Calculated properties

r2SCAN predicts that a (010)-oriented surface of double perovskite Ca2MgWO6 (5.6 Å slab) has an electron affinity χ of 1.97 eV.
PBEsol predicts that the (110) surface of B2 ScPt in Pm-3m (11.5 Å film) has a work function of 3.66 eV.
HSE06 predicts that a (001)-oriented surface of CoNi2Al2 in No. 139 (14.4 Å slab) has a density of states within about 0.2 eV of the Fermi energy of 0.358 states/eV per atom.
r2SCAN predicts that La14InSn in No. 123 has a density of states within about 0.4 eV of the Fermi energy of 1.288 states/eV per atom.
PBEsol predicts that the (101) surface of Sc5Ru4In in P4/mmm (9.4 Å film) (remark: doubtful) has a density of states within about 0.2 eV of the Fermi energy of 0.880 states/eV per atom.
PBEsol gives a (100)-oriented surface of LaScAl2O6 in No. 44 (7.9 Å slab) (remark: doubtful: the cell's symmetry or starting geometry may have kept it from a lower structure) a surface energy γ of 1.68 J/m^2.
r2SCAN+rVV10 predicts that the point defect Si_{Ga} in Co5Ni2Ga in No. 38 (1 out of 4) has a density of states within about 0.4 eV of the Fermi energy of 0.777 states/eV per atom, an electron spin polarization in an energy window around EF of -59.21 %, a total spin moment ms of the cell of 38.53 Bohr magnetons and a largest local magnetic moment (spin contribution) of 1.982 Bohr magnetons.
B3LYP predicts that ordered In0.5Ga0.5As0.5Sb0.5 in No. 115 has a calculated energy gap between occupied and unoccupied states of 0.197 eV.